First-principles data

SrThBr6 [Pmma], sheet, 1 layer by rVV10 => electron affinity 4.36 eV
tetragonal lead(II) titanate [P4mm] by DD-RSH-CAM => calculated widest gap near the Fermi level 3.637 eV, calculated gap between filled and empty levels 3.637 eV
Zr3Ni4Si4 [Immm] by SG4 => volume 14.0 Å³ per atom
Sc4PtCu2Ga [R-3m], Zr-for-Sc substitution (14-fold site), on 1 of 16 sublattice sites by DFT-HSE06 => density of states within about 0.4 eV of the Fermi level 0.494 states/eV per atom
TaCo2 [Fd-3m], In-for-Co substitution, on 1 of 16 sublattice sites by DFT-HSE06 => density of states within about 0.4 eV of the Fermi level 0.523 states/eV per atom, spin polarisation near the Fermi level 13.87 %, largest spin moment on one atom 2.296 μB
Pd3NiCu2 (110) surface [P4/mmm], film 8.3 angstroms in thickness by HISS (remark: doubtful: the cells may be in different spin or electronic states, so their differences needn't come from the stated change) => work function 4.93 eV
Ca3In3Sn2 [Cmcm] by DFT-HSE06 (remark: doubtful: it includes the strain energy of another functional's geometry) => formation energy -0.47 eV per atom
Mg2Zn3SSe4 [Cm], (010) surface, 4.0 Å film by DFT-PBEsol => ionization potential 6.07 eV
RhCu5 (100) surface [Cmmm], film 5.5 angstroms in thickness by vdW-DF-C09 (remark: doubtful: it includes the strain energy of another functional's geometry) => surface energy 2.42 J/m²
BaRh2Zn [R3m], (11-20) surface, 10.9 Å film by HISS+SOC (remark: doubtful: it includes the strain energy of another functional's geometry) => surface energy 1.12 J/m²
Sc7BiTe2Se2 [P1], middle one of the dopant pairs by optB86b-vdW (remark: doubtful: it includes the strain energy of another functional's geometry) => interaction energy of the pair (negative for attraction) -1.637 eV
Sn3Ge7Si6 [Cm], P substituting for Ge (site 2 of 7), 1 in 14 by HISS (remark: doubtful) => density of states within about 0.4 eV of the Fermi level 0.136 states/eV per atom